Simulation summary

With DFT-r2SCAN, we obtain for a Zn atom (neighbours O at 1.86, 2.07 and 2.14 Å; H at 1.61 Å; nearest metal Ga at 2.77 Å; 1.61 Å from the defect) at interstitial H (charge -1; as H on metal; nearest metals Zn at 1.6 Å, Zn at 1.8 Å, Zn at 3.1 Å, Zn at 3.2 Å and Ga at 3.3 Å) in amorphous Ga-Zn mixed oxide with a molar Ga-to-Zn ratio of 1:5 (remark: such values missed their lab check; a learned potential made the glass; usually not the lowest form at this charge; the sign means little, as η is near 1) a quadrupole coupling C_Q of ⁶⁷Zn of -28.3 MHz and a field-gradient asymmetry η of 0.92.

With LAK on r2SCAN geometries, we obtain for a Zn atom (bonded to 3 O; to 5 O without the defect; 3.19 Å from the defect) at an O vacancy holding one H (charge +1; as H on metal; the missing O was bonded to 1 In and 3 Zn; nearest metals In at 2.0 Å, Zn at 2.1 Å, Zn at 2.3 Å, Zn at 3.1 Å and Zn at 3.2 Å) in amorphous In-Zn mixed oxide with a molar In-to-Zn ratio of 1:5 (remark: such values missed their lab check; a learned potential made the glass) a quadrupole coupling C_Q of ⁶⁷Zn of 54.2 MHz.